Crystal	Space group	System	Method	Remark	Substitution energy [eV]
aluminum tantalate	C2/m	point defect Cl_O (site 1 of 4), 1 out of 24	r2SCAN	doubtful: it includes the strain energy of another functional's geometry	5.98
MoSSe	Cm	point defect I_S (site 4 of 4), 1 out of 8	LDA	doubtful: it includes the strain energy of another functional's geometry	1.75